Computed values

At the HSE06 level, Mg₂ZnCdSSe₃ (space group Cm) (2 + 2 superlattice) shows a Cd–neighbour distance averaged over the 4 closest atoms of 2.624 angstrom and a Zn–neighbour distance averaged over the 4 closest atoms of 2.471 angstrom. According to HSE06, BeMgCdSSe₂ (space group Pmn2₁) (2 + 2 superlattice) has a Cd–neighbour distance averaged over the 4 closest atoms of 2.594 angstrom.